Calculated properties

monoclinic C6Br6 (space group No. 14), (100) in-plane biaxial strain of -1.5%; rVV10; calculated smallest valence-to-conduction band gap at the same k-point 2.155 eV
rhombohedral Al2Pt3Cu2 (space group No. 160); DFT-PBEsol; ρ 13.09 g/cm3; mean nearest-neighbour distance 2.551 Å; lattice parameter along the a axis 2.790 Å; cell length c 43.26 Å; average of the 12 shortest interatomic distances from the Al site 2.687 Å